DFT results

WSi2 (space group No. 139), Au diffusion via vacancies, on Si's site, paired with a vacancy of Si | r2SCAN meta-GGA | Bader charge of Au (at the transition state): -1.07 e | magnetic moment of Au (at the transition state): 0.0 μB | relaxation volume (at the transition state): 7.7 Å³ | shortest Au-Si distance (at the transition state): 2.48 Å | shortest Au-W distance (at the transition state): 2.69 Å
Ga-Zn-O in the amorphous phase (Ga:Zn at. ratio 1:1), Zn atom (neighbours O at 1.93, 1.95, 1.98 and 2.11 Å; H at 2.21 Å; nearest metal Ga at 2.98 Å; 2.21 Å from the defect) at interstitial H (charge 0; as H on metal; nearest metals Zn at 1.8 Å, Zn at 1.9 Å, Zn at 2.2 Å, Zn at 2.6 Å and Zn at 2.8 Å) | r2SCAN meta-GGA (remark: a learned potential made the glass; the structure isn't a minimum in HSE06; this form is never the stable one in HSE06) | net s spin on the atom (in its PAW sphere): -0.004 electrons | net p spin on the atom (in its PAW sphere): -0.003 electrons | net d spin on the atom (in its PAW sphere): 0.015 electrons
O interstitial in 3:1:1 (In:Ga:Zn) amorphous In-Ga-Zn oxide, at a site where it rests at charge 0 as a peroxide ion, with O bonded to In at 2.23 Å, In at 2.26 Å, and O bonded to In at 2.08 Å, Ga at 2.14 Å, Fermi level at the conduction band minimum, against ½O2 | DD-PBE0 (remark: a learned potential made the glass; not checked against measurements, and a related check on crystals missed; one site in one model) | formation energy (charge 0): 0.51 eV | formation energy (charge -2): -0.61 eV
bare Mo(110), reaction InMe3 → InMe2* + Me* (InMe3 = trimethylindium) at a full inhibitor layer of butanethiol (bound by BuSH → C4H9S* + ½ H2; 5.9 per nm²), less one molecule per cell,, 1.54 nm² cell, gas at 10 Pa | transition-state theory on r²SCAN+rVV10 (remark: not checked against measurements; from a constrained structure, not a true saddle; the inhibitors move aside, over an unknown barrier; the top may be a constrained point on the way into the layer; with estimated vibrations) | Arrhenius activation energy of the reaction from the adsorbed state (250 °C): 0.59 eV | log10 of the prefactor of the reaction from the adsorbed state in s⁻¹ (250 °C): 11.1 | log10 of the rate constant of the reaction from the adsorbed state in s⁻¹ (250 °C): 5.4 | log10 of the reaction probability per collision (250 °C): -8.2
a-In–Ga–Zn–O with cation ratio In:Ga:Zn = 1:2:1, Ga atom (bonded to 5 O at 1.84 to 2.06 Å), defect-free, quenched sample 2 | r2SCAN meta-GGA (remark: such values missed their lab check; a learned potential made the glass; the sign means little, as η is near 1) | quadrupole coupling C_Q of ⁷¹Ga: -13.2 MHz | field-gradient asymmetry η: 0.93
1H-NbS2 monolayer, free-standing, with one top-side S point vacancy and one W atom | r²SCAN+rVV10 on rev-vdW-DF2 geometries (remark: this method missed its lab check; noisy, as this method makes the sheet falsely magnetic; a lower state that displaces an atom of the sheet isn't counted) | binding energy (at its deepest site, against the free atom, positive if bound): 5.98 eV | energy relative to an adatom on the pristine sheet (at its deepest site): 0.39 eV
gaseous BMe2(NHtBu), name: (tert-butylamino)dimethylborane | ωB97X-D3(BJ) | B-C distance (center to ligand): 1.588 Å | B-N distance: 1.405 Å | C-B-C angle: 118 degrees | smallest C-B-N angle: 117 degrees | largest C-B-N angle: 125 degrees
(Y_Hf, V_O) defect pair at the 180° domain wall parallel to (110) in the polar orthorhombic Pca2₁ phase of Hf0.5Zr0.5O2, with the tetragonal pattern reversed and the polar layers in register, cations ordered in planes that alternate along c, charge +1, defect at (0, 0, 0) and (0.25, -0.25, -0.25) of the non-polar parent's cell, 3-fold O site, one defect per 74 Å² of wall | HSE06 on r²SCAN+rVV10 geometries (remark: not checked against measurements; the defect changes its form as the wall passes; a layer can be half reversed, so the wall's places are only nominal; the wall slides freely from some places; the wall is held partway through a step, so it depends on the defects' spacing; uncorrected for its images' field, which can attract the wall) | binding energy to the wall (positive if they attract): 0.743 eV
gaseous SnBr3I, name: tribromoiodotin | ωB97X-D3(BJ) | zero-point energy: 0.089 eV | lowest harmonic wavenumber: 55 cm-1 | highest harmonic wavenumber: 298 cm-1
zinc-blende AlP (space group No. 216), Y substitutional on Al | r2SCAN meta-GGA (remark: this charge state isn't settled) | distance from the Y atom to its nearest neighbour, P (charge +1): 2.63 Å | displacement of the Y atom from the lattice site (charge +1): 0.53 Å
a Si vacancy near the interface of SiO2 on Si(001) under 1.5% biaxial compression, 7.7 Å into the Si from interface 1, at a site bonded to 4 Si | HSE06 hybrid DFT (remark: one site in one model; this method missed its lab check) | transition level above valence band of amorphous SiO2 (-1/-2): 4.34 eV | transition level below conduction band of amorphous SiO2 (-1/-2): 3.13 eV
wz-GaN:Li,Nb with 8.33% Li and 8.33% Nb as percentages of all cation sites, stress-free, one quasi-random Ga40Li4Nb4N48 cell | r²SCAN+rVV10 (remark: not checked against measurements) | electromechanical coupling kt²: 1.8 %
RuF_ads → Ru_ads + F_ads on RuAl(100), Al-terminated | rev-vdW-DF2 (remark: this method puts whole depositions too far uphill) | reaction energy (each species adsorbed separately): -0.77 eV
Si-O bond breaking by HF(aq) in SiO2 modeled as a Si(OH)3-OSiH3 cluster, 2 further explicit waters, etchant at 1 mol/L, associative path | DLPNO-CCSD(T)/CBS//B3LYP-D4 plus ωB97M-V/SMD solvation (remark: this method missed its lab check) | Gibbs energy barrier at 25 °C (largest rise from the reactants or any minimum reached first): 72.3 kJ/mol | log10 of the Eyring rate per bond in s⁻¹ (25 °C, 1 mol/L of etchant): 0.1
clean GaN(0001)-2×2 with Ga adatoms, neutral Mg atom on Ga's site, 1.05 nm² cell | r²SCAN+rVV10 (remark: the polar slab has an unscreened field) | mean length of the Mg atom's bonds to the host (in an adatom's place): 2.70 Å | mean length of the Mg atom's bonds to the host (in the top atomic layer (a site that bears an adatom)): 2.23 Å | mean length of the Mg atom's bonds to the host (in the top atomic layer (a threefold site)): 2.02 Å | mean length of the Mg atom's bonds to the host (in the third atomic layer): 2.06 Å | mean length of the Mg atom's bonds to the host (in the fifth atomic layer): 2.05 Å
gas-phase reaction WCl5 + B(OH)(OSiH3)2 → W(OB(OSiH3)2)Cl4 + HCl, second reactant: a molecular model of boron's hydroxyl; surface modeled: silica | PBE0-D3(BJ)//ωB97X-D3(BJ) (remark: not checked against measurements; strong spin-orbit coupling is left out) | reaction enthalpy at 298 K: -14.7 kJ/mol